First-principles data

With PET-OMat-S (machine-learned potential), we obtain for Bi$_{6}$Pd$_{4}$PtRu (space group #148) a transverse elastic wave velocity in the polycrystal of 1.430 km/s and a Debye temperature derived from elastic moduli of 169.3 K.
Calculations on LaBiAl2O6 (space group R3) with MACE-MPA-0 (machine-learned potential) yield a transverse elastic wave velocity in the polycrystal of 3.538 km/s and a Debye temperature derived from elastic moduli of 520.5 K.
With LDA, we obtain for V4ON3 (space group Pm-3m) a transverse elastic wave velocity in the polycrystal of 4.492 km/s, a Debye temperature derived from elastic moduli of 739.5 K and an ω$_{max}$(Γ) of the simulation cell of 531.4 1/cm.
Calculations on Sn$_{3}$ZrHf$_{2}$N$_{8}$ (space group #12) with PET-OMat-S (machine-learned potential) yield a transverse elastic wave velocity in the polycrystal of 3.446 km/s and a Debye temperature derived from elastic moduli of 478.2 K.
With SevenNet-l3i5 (machine-learned potential), we obtain for Ti$_{4}$Hf$_{4}$C$_{5}$ (space group #12) a transverse elastic wave velocity in the polycrystal of 3.006 km/s and a Debye temperature derived from elastic moduli of 414.3 K.
Calculations on Al$_{3}$RhIr$_{2}$ (space group #164) with MACE-MPA-0 (machine-learned potential) yield a transverse elastic wave velocity in the polycrystal of 3.047 km/s and a Debye temperature derived from elastic moduli of 424.8 K.
Calculations on Ti$_{4}$MgCaO$_{8}$ (space group #38) with MACE-MPA-0 (machine-learned potential) yield a transverse elastic wave velocity in the polycrystal of 4.029 km/s and a Debye temperature derived from elastic moduli of 613.2 K.
Calculations on Ni$_{4}$Co$_{3}$FeB$_{4}$ (space group #38) with PET-OMat-S (machine-learned potential) yield a transverse elastic wave velocity in the polycrystal of 3.684 km/s and a Debye temperature derived from elastic moduli of 596.5 K.
With MACE-MPA-0 (machine-learned potential), we obtain for In$_{3}$AlSb$_{3}$N (space group #160) a transverse elastic wave velocity in the polycrystal of 1.700 km/s and a Debye temperature derived from elastic moduli of 187.6 K.
Calculations on Ga$_{3}$ScO$_{6}$ (space group #146) with PBEsol yield a transverse elastic wave velocity in the polycrystal of 3.758 km/s and a Debye temperature derived from elastic moduli of 570.5 K.
With PBE+D3, we obtain for ordered GaAs$_{0.75}$P$_{0.25}$ (space group #215) a transverse elastic wave velocity in the polycrystal of 3.035 km/s and a Debye temperature derived from elastic moduli of 353.2 K.
Calculations on ordered CdSe$_{0.75}$S$_{0.25}$ (space group #215) with PBEsol yield a transverse elastic wave velocity in the polycrystal of 1.700 km/s and a Debye temperature derived from elastic moduli of 189.4 K.
With LDA, we obtain for orthorhombic ordered In₀.₅Al₀.₂₅Ga₀.₂₅P₀.₅As₀.₅ (space group Fmm2, No. 42) a transverse elastic wave velocity in the polycrystal of 2.827 km/s and a Debye temperature derived from elastic moduli of 327.3 K.
Calculations on In2AlGaP4 (space group Cm) with r2SCAN yield a transverse elastic wave velocity in the polycrystal of 3.247 km/s and a Debye temperature derived from elastic moduli of 378.6 K.
With SevenNet-l3i5 (machine-learned potential), we obtain for SiGe$_{3}$N$_{4}$O$_{2}$ (space group #1) a transverse elastic wave velocity in the polycrystal of 3.913 km/s and a Debye temperature derived from elastic moduli of 539.8 K.
Calculations on monoclinic ordered CdSe₀.₁S₀.₁Te₀.₈ (space group Cm, No. 8) with Stillinger-Weber (force field) yield a transverse elastic wave velocity in the polycrystal of 1.947 km/s and a Debye temperature derived from elastic moduli of 203.1 K.
Calculations on V$_{2}$TiC$_{3}$ (space group #71) with PET-MAD-S 1.6 (machine-learned potential) yield a transverse elastic wave velocity in the polycrystal of 5.482 km/s and a Debye temperature derived from elastic moduli of 857.6 K.
With PET-OMat-S (machine-learned potential), we obtain for triclinic ordered InGa₀.₅Al₀.₅Se₂S (space group P1, No. 1) a transverse elastic wave velocity in the polycrystal of 1.908 km/s and a Debye temperature derived from elastic moduli of 225.2 K.
With GFN1-xTB (tight binding), we obtain for luzonite AlGa3As4 (space group P-43m) a transverse elastic wave velocity in the polycrystal of 2.294 km/s and a Debye temperature derived from elastic moduli of 267.1 K.
With SevenNet-0 (machine-learned potential), we obtain for Ga$_{3}$InP$_{2}$As$_{2}$ (space group #42) a transverse elastic wave velocity in the polycrystal of 2.418 km/s and a Debye temperature derived from elastic moduli of 281.6 K.
Calculations on ZnMg$_{3}$Si$_{4}$N$_{8}$ (space group #1) with PET-OMAD-S (machine-learned potential) yield a transverse elastic wave velocity in the polycrystal of 5.393 km/s and a Debye temperature derived from elastic moduli of 812.8 K.
With r2SCAN, we obtain for Sn2GeSi5 (space group Amm2) a transverse elastic wave velocity in the polycrystal of 3.619 km/s and a Debye temperature derived from elastic moduli of 415.1 K.
Calculations on Sr4MgZnB4O12 (space group C2/m) with PBE yield a transverse elastic wave velocity in the polycrystal of 3.294 km/s and a Debye temperature derived from elastic moduli of 480.6 K.
With SevenNet-l3i5 (machine-learned potential), we obtain for Pt$_{3}$Zn$_{2}$La (space group #65) a transverse elastic wave velocity in the polycrystal of 1.706 km/s and a Debye temperature derived from elastic moduli of 216.2 K.
Calculations on Zn$_{4}$CdMgO$_{6}$ (space group #8) with PBE yield a transverse elastic wave velocity in the polycrystal of 2.628 km/s and a Debye temperature derived from elastic moduli of 374.9 K.
With PET-OMat-S (machine-learned potential), we obtain for Sn$_{6}$AuCuZr$_{10}$ (space group #162) a transverse elastic wave velocity in the polycrystal of 2.752 km/s and a Debye temperature derived from elastic moduli of 326.9 K.
With PET-OMat-S (machine-learned potential), we obtain for Al$_{2}$GaInS$_{6}$ (space group #146) a transverse elastic wave velocity in the polycrystal of 3.114 km/s and a Debye temperature derived from elastic moduli of 388.4 K.
With PBE, we obtain for AlSc$_{5}$N$_{6}$ (space group #157) a transverse elastic wave velocity in the polycrystal of 4.391 km/s and a Debye temperature derived from elastic moduli of 621.5 K.
With PET-MAD-S 1.6 (machine-learned potential), we obtain for Al$_{2}$In$_{2}$SeS$_{5}$ (space group #5) a transverse elastic wave velocity in the polycrystal of 2.868 km/s and a Debye temperature derived from elastic moduli of 350.8 K.
Calculations on CdZn$_{3}$K$_{4}$O$_{6}$ (space group #1) with MACE-MPA-0 (machine-learned potential) yield a transverse elastic wave velocity in the polycrystal of 2.460 km/s and a Debye temperature derived from elastic moduli of 321.4 K.
With PBEsol, we obtain for ordered Mg$_{0.25}$Zn$_{0.75}$F$_{2}$ (space group #71) a transverse elastic wave velocity in the polycrystal of 2.938 km/s and a Debye temperature derived from elastic moduli of 435.6 K.
Calculations on TeSe3O12 (space group P-1) with MACE-MPA-0+D3(BJ) (machine-learned potential) yield a transverse elastic wave velocity in the polycrystal of 3.737 km/s and a Debye temperature derived from elastic moduli of 555.3 K.